First-principles data

Task: estimate the r²SCAN result for interstitial H at the Si core of the 30° Shockley partial in SiC (space group F-43m) (Burgers vector 1/6⟨112⟩, line along ⟨110⟩, glide plane (111), core structure: glide set, with its core atoms paired along the line, one defect per 12.3 Å of line).
Answer: distance from H to its nearest atom (in the bulk, charge +1) 1.11 Å and Löwdin charge of H (in the bulk, charge +1) 0.27 e